Computed values

When Ge: the Ge(001) surface with 3 P and 3 H added, structure c9de33 is calculated with r2SCAN meta-GGA, the net change in energy since the start is -0.20 eV.